DFT results

We ran DFT (PBEsol) on a single Cu adatom at an Co-substituted close-packed step of Cu(100), with every second edge atom replaced by Co (remark: the added element's arrangement is assumed) and found that its distance to the nearest Cu atom at the step's foot is 2.38 Å, its Bader charge at the foot of the step is -0.02 e and its unsigned Hirshfeld atomic spin moment at the foot of the step is 0.01 Bohr magnetons.